Within r2SCAN, Mo$_2$O$_3$F (P2$_1$) is found to have a magnetic moment per atom of 0.0 μB/atom.
Within r2SCAN, Ir$_4$Pt$_4$BeSi$_3$ (iridium platinum beryllium silicide) (P$\bar{4}$3m) is found to have a magnetic moment per atom of 0.0 μB/atom.
Within r2SCAN, RbK3Si8 (P6/mmm) is found to have a magnetic moment per atom of 0.0 μB/atom.
Within r²SCAN0, Rb$_3$ReO$_5$ (rubidium rhenium oxide) (P2$_1$2$_1$2$_1$) is found to have a magnetic moment per atom of 0.0 μB/atom.
Os$_3$IrB$_4$ (osmium iridium boride) (P$\bar{6}$m2) was studied in r2SCAN, where its magnetic moment per atom equals 0.0 μB/atom.
Within r²SCANh, TiSnO$_3$ (titanium tin oxide) (R3m) is found to have a magnetic moment per atom of 0.0 μB/atom.
GaN (P42/mnm) was studied in r2SCAN, where its magnetic moment per atom equals 0.0 μB/atom.
intermetallic KZr$_2$Ni$_2$Bi$_3$ (P3m1) was studied in r2SCAN, where its magnetic moment per atom equals 0.0 μB/atom.
titanium trisulfide (TiS$_3$) (P2$_1$/m) was studied in r²SCAN+rVV10, where its magnetic moment per atom equals 0.0 μB/atom.
Within HSE06+D3, NaCuF$_2$ (sodium copper fluoride) (R$\bar{3}$m) is found to have a magnetic moment per atom of 0.0 μB/atom.
Within r2SCAN, NaAuGe$_2$Cl$_6$ (Pa$\bar{3}$) is found to have a magnetic moment per atom of 0.0 μB/atom.
Cs2LiBiO3 (P21/m) was studied in HSE06, where its magnetic moment per atom equals 0.0 μB/atom.